compound  system  theory  d(Si–Ge) at the TS (bond formed) [Å]  d(H–H) at the TS (bond formed) [Å]  TS bond length of the Si–H bond that is cleaved [Å]  TS bond length of the Ge–H bond that is cleaved [Å]  lower bound on the TS imaginary frequency [cm^-1]
H-covered Ge(111)  reaction SiH3CH3(g) + H* → SiH2CH3* + H2(g) (exchange with a surface group; the two bonds swap partners) at a surface Ge atom, 1.25 nm² slab cell  r²SCAN+rVV10  2.93  0.93  1.73  2.08  991